Calculations on a neutral Ti antisite on the Mg site in MgB2TiO6 in #148 (40-atom host supercell, chemical potentials taken from the elemental phases) with AM05 (remark: doubtful: it includes the strain energy of another functional's geometry) yield a formation energy of 0.99 eV.